DFT results

wurtzite BeSe
functional: PBEsol-1/2
excess of the least direct gap over the band gap in PBEsol-1/2: 0.58 eV

ZnBeGe$_2$As$_4$ in Pc
functional: PBEsol-1/2
excess of the least direct gap over the band gap in PBEsol-1/2: 0.15 eV

BaSrC3 in C2/m
functional: PBEsol-1/2
excess of the least direct gap over the band gap in PBEsol-1/2: 0.00 eV